Computed values

compound & space group & case & method & change of the net moment by a vacancy [μB] \\
\hline
TaO(AsO4) & P212121 & neutral O vacancy & r²SCAN & 0.00 \\
ScNi$_{2}$In & Fm$\bar{3}$m, No. 225 & neutral V$_{\mathrm{Ni}}$ center & r²SCAN & 0.00 \\
Rb2ZnHfO4 & I-4 & neutral Zn vacancy & r²SCAN & 0.00 \\
scheelite ZrGeO$_{4}$ & - & neutral V$_{\mathrm{O}}$ center & r²SCAN & 0.00 \\